DFT results

compound & system & method & remark & E$_{seg}$,FS (interstitial site in bulk NiSi$_2$, solute on the NiSi$_2$ fracture surface, negative if favourable) [eV] \\
\hline
interstitial H at the metastable form of the coincidence interface of Si-terminated NiSi2(111) with O-terminated α-quartz SiO2(0001) & area per solute 0.88 nm², supercell with 7:4 surface cells, rotation angle 19.1°, in-plane strains in SiO$_2$ of 2.4% and 2.4% & r2SCAN meta-GGA & not checked against measurements; an idealized interface, with no sites tried inside the SiO2; the partner has distorted; the clean interface may be only metastable; the fracture surfaces are metastable; the conductor would break within itself first; the bare oxygen-rich face may have a lower form & -2.28 \\